Computed values

r2SCAN+U predicts that Mg6ZnMnO8 (space group P4/mmm, No. 123) has an average electron effective mass of 0.37 m_e. r2SCAN+rVV10 predicts that Rb2MnGeS4 (space group Fddd, No. 70) has an average electron effective mass of 0.80 m_e. r2SCAN+rVV10 predicts that Rb3Np2PuSe6 (space group C2/m, No. 12) has an average electron effective mass of 12.00 m_e. DFT (r2SCAN) gives BiO2 (space group C2/c) an average electron effective mass of 0.80 m_e. r2SCAN+U predicts that Na2FeGeF6 (space group P1) has an average electron effective mass of 1.20 m_e. DFT (r2SCAN) predicts that PrBi2O4Br (space group P4/mmm, No. 123) has an average electron effective mass of 0.28 m_e. r2SCAN+U+rVV10 gives Cs2VI2Br4 (space group I4/mmm, No. 139) an average electron effective mass of 2.10 m_e. r2SCAN+rVV10 gives K5Na3Cl8 (space group R-3m) an average electron effective mass of 0.44 m_e. r2SCAN+rVV10 gives CuAu-I ordered In0.5Ga0.5As (space group P-4m2, No. 115) an average electron effective mass of 0.04 m_e. r2SCAN+rVV10 gives Rb2AgPa2Se6 (space group C2/m, No. 12) an average electron effective mass of 8.10 m_e. r2SCAN+rVV10 gives Li3At2Cl (space group Imm2) an average electron effective mass of 0.33 m_e. r2SCAN+rVV10 gives Na3Nd2PmTe6 (space group C2/m) an average electron effective mass of 0.44 m_e. r2SCAN+rVV10 gives Cu3I2Cl (space group Imm2, No. 44) an average electron effective mass of 0.22 m_e. DFT (r2SCAN) predicts that LaZrF7 (space group P21, No. 4) has an average electron effective mass of 6.10 m_e. r2SCAN+U+rVV10 gives FeSi2O6 (space group C2/c, No. 15) an average electron effective mass of 38.00 m_e. DFT (r2SCAN) gives ZrO2 (space group P4/n) an average electron effective mass of 1.40 m_e. DFT (r2SCAN) gives OsSbTe (space group P21/c, No. 14) an average electron effective mass of 1.40 m_e. DFT (r2SCAN) gives Ag6SeS2 (space group C2/m) an average electron effective mass of 0.30 m_e. r2SCAN+rVV10 gives Ca(BF4)2 (space group C2/m, No. 12) an average electron effective mass of 5.10 m_e. r2SCAN+rVV10 predicts that PbN2Cl2 (space group C2/m) has an average electron effective mass of 0.67 m_e. r2SCAN+rVV10 predicts that CsSmTiS4 (space group P21/m) has an average electron effective mass of 2.30 m_e. DFT (r2SCAN) gives Ca2HgAsP (space group Cmc21, No. 36) an average electron effective mass of 0.19 m_e. DFT (r2SCAN) predicts that MgAlVS4 (space group Imma, No. 74) has an average electron effective mass of 0.81 m_e. DFT (r2SCAN) predicts that HfSnF6 (space group C2/m, No. 12) has an average electron effective mass of 0.93 m_e.